DFT results

CdUO4 (space group Cmmm) was studied in r2SCAN, where its formation energy equals -2.66 eV per atom.
Within r2SCAN, RbY2SbS5 (space group P21/c) is found to have a formation energy of -1.71 eV per atom.
Within r²SCAN+U, RbCr₂F₆ (space group F222, No. 22) is found to have a formation energy of -2.92 eV per atom.
Within r2SCAN, LiScHf₂N₄ (space group I4̄m2, No. 119) is found to have a formation energy of -1.82 eV per atom.
chloryl fluoride (ClO₂F) (space group Cm, No. 8) was studied in HSE06+D3, where its formation energy equals -0.20 eV per atom.
Rh2ZnSi (space group Fm-3m) was studied in r2SCAN, where its formation energy equals -0.70 eV per atom.
Within r2SCAN, ZnMo2Re2S8 (space group Imm2) is found to have a formation energy of -0.84 eV per atom.
Gd2NiSiI (space group P63mc) was studied in r²SCAN+rVV10, where its formation energy equals -1.07 eV per atom.